Mn2Ge (space group P63/mmc), Sb substituting for Ge, 1 in 12 | DFT (PBEsol) | lattice parameter a 4.130 Å | c 5.003 Å | average nearest-neighbor distance at the 11-coordinate dopant site 2.642 Å | change in average atomic volume 1.524 %
Ca4GeS5 (space group I4) | HLE16 (remark: doubtful) | average electron effective mass 0.65 mₑ
Zn4PdCa2Si3 (space group P-4m2), Ga_Zn (site 3 of 3), 1 in 12 | HSE06 hybrid DFT | DOS within ~0.4 eV of EF 0.236 states/eV per atom
In7P2Sb5 (space group Cm), neutral v_P (site 1 of 2), 42-atom cell, from the pure elements | DFT (PBEsol) | formation energy E_f 2.0 eV
Cu2Rh5Mn (space group I4/mmm) | DFT (PBEsol) | elastic modulus C13 183.6 GPa | elastic modulus C33 303.2 GPa | elastic modulus C44 157.8 GPa | maximum local spin moment 2.410 μB | Hill-averaged Poisson ratio 0.281 | polycrystalline longitudinal elastic wave velocity vl 5.910 km s⁻¹
NbLi3O4 (space group I-43m), Pb_Li, 1 in 12 | DD-r²SCANH | theoretical largest gap near EF 2.832 eV | theoretical gap between the highest occupied and lowest unoccupied levels 1.897 eV | total magnetic moment per cell 1 μB | maximum local spin moment 0.581 μB
Cu2Mg2Ca (space group I4/mmm), Co_Cu, 1 in 10 | r2SCAN meta-GGA | substitution energy 1.2 eV
SnWS4 (space group C2/m) | DFT-LDA (remark: doubtful: it includes the strain energy of another functional's geometry) | enthalpy of formation -0.5 eV atom⁻¹
Mg4SnSb (space group P4/mmm), (101) surface, 15.7 Å film | HSE06 hybrid DFT | theoretical electronic band gap 0.0 eV
AgIn4 (space group I4/m) | HSE06 hybrid DFT | DOS within ~0.2 eV of EF 0.394 states/eV per atom
ZrO2 (space group P42/nmc), Ru substituting for Zr, 1 in 16 | HSE06 hybrid DFT | lattice parameter a 3.593 Å | c 5.258 Å | average nearest-neighbor distance at the 4-coordinate dopant site 1.949 Å | change in average atomic volume 1.383 %
ZnSe (space group R3m), neutral v_Se (site 4 of 4), 32-atom cell, Se-rich | HSE06 hybrid DFT (remark: doubtful: it includes the strain energy of another functional's geometry) | formation energy E_f 3.8 eV
TaCs2Br6 (space group P-3m1) | r²SCAN+SOC | DOS within ~0.2 eV of EF 0.954 states/eV per atom
MgRb2Cl2I2 (space group I4/mmm) | mBEEF | theoretical electronic band gap 4.5 eV
(110) hollandite-type MnO2 surface, 6.9 Å film | HISS (remark: not the ground state) | net magnetic moment μ 1.0 Bohr magnetons per atom
beta-AuTi3 (space group Pm-3n), As_Au, 1 in 8 | r²SCAN+SOC | substitution energy -0.7 eV
NiCo5Se8 (space group I-4m2), neutral O_i, 28-atom cell | r2SCAN meta-GGA | largest displacement of a host atom 0.354 Å
NiGdP (space group P63/mmc), Co_Ni, 1 in 12 | DFT (PBEsol) | lattice parameter a 3.874 Å | c 15.44 Å | average nearest-neighbor distance at the 3-coordinate dopant site 2.228 Å | change in average atomic volume -0.053 %
(100) CuAgF3 surface (space group Pnma), 11.1 Å film | r2SCAN meta-GGA (remark: doubtful) | E_vac − E_VBM 6.5 eV
Al9WNbTi (space group Cm) | HSE03+SOC | DOS within ~0.4 eV of EF 0.161 states/eV per atom
Zr3Hf2YN6 (space group P-1), neutral N_i, 36-atom cell, from the pure elements | r2SCAN meta-GGA | formation energy E_f 2.5 eV
NbZr3C2N2 (space group P-6m2), Sb_Nb, 1 in 4 | r²SCAN+SOC | DOS within ~0.4 eV of EF 0.317 states/eV per atom
Ti2Ni9Zn (space group P4/mmm), neutral Ti-on-Zn antisite, 48-atom cell, from the pure elements | MACE-MPA-0 (machine-learned potential) | formation energy E_f -1.2 eV
BaZnO2 (space group P3121) | HISS | GH 40.11 GPa | Young's modulus (Voigt–Reuss–Hill average) 106.0 GPa | elastic modulus C11 150.2 GPa | elastic modulus C12 78.47 GPa | elastic modulus C13 71.79 GPa | elastic modulus C33 143.6 GPa